| Compound | Space group | Case | Functional | Remark | Result |
|---|---|---|---|---|---|
| Mg₂Ga₂O₃ | Cm | - | DFT (r2SCAN) | - | net magnetic moment μ 0.0 Bohr magnetons per atom |
| FePd₆Au | C2/m | - | DFT (r2SCAN) | - | largest atom-resolved magnetic moment 3.59 μB; saturation magnetic polarisation Js 0.48 T; abs(P(EF)) 46 %; energetic preference for ferromagnetism over the lowest-lying alternative ordering 19 meV per magnetic atom |
| Al₂RhO₅ | P2₁/c | - | DFT (r2SCAN) | the magnetic order is undecided | net magnetic moment μ 0.1 Bohr magnetons per atom |
| Sr₃YGaN₄ | P2₁/m | without spin polarization | DFT (r2SCAN) | - | volume per atom 18 Å3/atom |
| CuGa₃O₅ | P6₃mc | - | DFT (r2SCAN) | - | volume per atom 11 Å3/atom |
| FeBe4Ge | F-43m | - | DFT (r2SCAN) | - | G 107 GPa; modulus of elasticity 262 GPa |
| Ti₅Si₂O | P2₁/m | - | DFT (r2SCAN) | the magnetic order is undecided | largest atom-resolved magnetic moment 0.27 μB; saturation magnetic polarisation Js 0.00 T; abs(P(EF)) 0.00 %; energetic preference for ferromagnetism over the lowest-lying alternative ordering -4 meV per magnetic atom |
| BaMn₃FeF₁₁ | R3 | - | DFT (r2SCAN) | the magnetic order is undecided | largest atom-resolved magnetic moment 4.14 μB; saturation magnetic polarisation Js 0.52 T; energetic preference for ferromagnetism over the lowest-lying alternative ordering -24 meV per magnetic atom |
| Cu2Fe2WS5 | P1 | - | r²SCAN+rVV10 | - | volume per atom 18 Å3/atom |
| V2Fe4BeSi | R-3m | (01-15) surface, no spin | DFT (r2SCAN) | - | surface formation energy 3.7 J/m² |
| CuAsO₃ | Pnna | - | DFT (r2SCAN) | - | G 7 GPa; modulus of elasticity 18 GPa |
| YbSc2S4 | Pnma | (203) surface | DFT (r2SCAN) | - | work function φ 4.5 eV |